DFT results

| Formula | Symmetry | System | Theory | Remark | Result | observed |
|---|---|---|---|---|---|---|
| 2H-aluminum phosphide | - | neutral P-on-Al antisite (PAl), 36-atom host supercell, P-rich regime | GGA-PBE | doubtful: it includes the strain energy of another functional's geometry | ΔE$_f$ 1.61 eV | - |
| wurtzite zinc oxide | P6$_3$mc, hexagonal | S at the O position (SO), site fraction 1/18 | GGA-PBE | - | lattice parameter a 3.307 angstrom; c-axis length 5.349 angstrom; average of the 4 shortest interatomic distances from the doping site 2.262 angstrom; relative variation of the volume per atom 2.776 % | - |
| Cd$_2$S$_3$SeZn$_2$ | Amm2, orthorhombic | - | r²SCANh | - | theoretical E$_{gap}$ 2.05 eV | - |
| nickel monoboride | Cmcm, orthorhombic | - | GGA-PBE | doubtful: it includes the strain energy of another functional's geometry | enthalpy of formation -0.23 eV/atom | formation enthalpy -46.4 kJ/mol (orthorhombic, 298 K) |
| ZrTi2N3 | P-3m1 | (10-10) surface, 8.0 Å film | BLYP | - | electronic density of states near the Fermi level (within about 0.2 eV) 0.546 states/eV per atom | - |
| IrLaSi$_3$ | I4mm, tetragonal | - | r²SCAN+SOC | - | electronic density of states near the Fermi level (within about 0.4 eV) 0.290 states/eV per atom | - |
| alpha-AlHO$_2$ | - | - | GGA-PBE | doubtful: it includes the strain energy of another functional's geometry | enthalpy of formation -2.28 eV/atom | formation enthalpy -2000 kJ/mol for Al2O3(H2O) (diaspore, 298 K) |
| Ba$_3$O$_9$SnTi$_2$ | Cmm2, orthorhombic | neutral O monovacancy (VO) (next to 1 Sn and 1 Ti), relative to the pure elements, supercell of 30 atoms | GGA-PBE | doubtful: it includes the strain energy of another functional's geometry | ΔE$_f$ 3.93 eV | - |
| GeO$_4$Ti | Cmmm, orthorhombic | (100)-oriented surface, 9.6 Å thick film | GGA-PBEsol | - | valence band maximum below the vacuum level 7.49 eV | - |
| Cd$_3$Mg$_2$Te$_5$ | Cm, monoclinic | neutral Te monovacancy (VTe) (site 2 of 5), supercell of 30 atoms | r²SCAN | - | mean radial displacement of the defect's first coordination shell (positive outward) -0.287 angstrom; maximum displacement of a host atom from its unrelaxed position 1.113 angstrom | - |
| Ti2CO | R-3m | (11-20) surface, 6.0 Å film | GGA-PBEsol | - | WF 3.50 eV | - |
| 1T-SnSe2 | P-3m1 | sheet, 2 layers | HSEsol | - | conduction band minimum below the vacuum level 5.27 eV | SnSe2 (P-3m1): electron affinity 5.18 eV (n-type) |
| face-centered cubic gold | - | (111)-oriented surface, 11.8 Å thick film | MS2 | - | WF 5.25 eV | work function 5.33 eV (single crystal, (111) face, recommended from several methods) |
| AgCuAl2 | P-6m2 | In substituting for Ag, 11.1% In | GGA-PBEsol | - | lattice parameter a 2.881 angstrom; c-axis length 8.386 angstrom; average of the 12 shortest interatomic distances from the doping site 2.908 angstrom; relative variation of the volume per atom 2.185 % | - |
| GePt$_2$Si | Pmn2$_1$, orthorhombic | (100)-oriented surface, 5.5 Å thick film | GGA-PBEsol | - | average nearest-neighbour interatomic distance 2.406 angstrom; film thickness measured between the outermost atomic centers 3.830 angstrom; shortest interatomic distance 2.364 angstrom | - |
| AgMg$_2$Pd | Cmmm, orthorhombic | Hg at the Ag position (HgAg), biaxial ε$_∥$ = +1.2% on (110), doping level 1/8 | r²SCAN | - | electronic density of states near the Fermi level (within about 0.4 eV) 0.325 states/eV per atom | - |
| HfSSe | Cm, monoclinic | 2D form, 2 monolayers | r²SCAN | - | conduction band minimum below the vacuum level 5.06 eV | - |
| Al1 Ga1 In2 P4 | Pmm2, no. 25 | - | PET-OMat-S (machine-learned potential) | - | Voigt–Reuss–Hill shear modulus 37.47 GPa; VRH Young's modulus 95.21 GPa; VRH Poisson's ratio 0.270; calculated Vickers hardness (empirical relation) 5.659 GPa; longitudinal wave velocity of the polycrystalline aggregate 5.471 km/s; transverse acoustic velocity v$_T$ in polycrystalline form 3.069 km/s | - |
| indium disilicate | C2/m, monoclinic | (110)-oriented surface, 10.4 Å thick film | PET-OMat-S (machine-learned potential) | - | surface energy per unit area 0.79 J/m^2 | - |
| tantalum disulfide | R-3m, rhombohedral | 2D form, 3 monolayers | rSCAN | - | DOS at the Fermi level 0.459 states/eV per atom | - |
| CoMn$_2$NiP$_2$ | P2$_1$/m, monoclinic | (010)-oriented surface, 6.8 Å thick film | revPBE | - | electronic density of states near the Fermi level (within about 0.2 eV) 0.679 states/eV per atom; spin polarization ratio near the Fermi energy -9.90 %; maximum atom-resolved spin moment 3.337 Bohr magnetons | - |
| PtSnTe$_4$ | P2/m, monoclinic | neutral Sn monovacancy (VSn), relative to the pure elements, supercell of 24 atoms | PBE+D3(BJ) | - | ΔE$_f$ 1.41 eV | - |
| B1 magnesium selenide | - | As at the Se position (AsSe), site fraction 1/27 | PBE+D3 | - | net spin magnetization integrated over the cell 0.997 Bohr magnetons; maximum atom-resolved spin moment 0.417 Bohr magnetons | - |
| Li2TaNbS6 | R3 | - | PBE0@PBE | - | theoretical E$_{gap}$ 2.37 eV | - |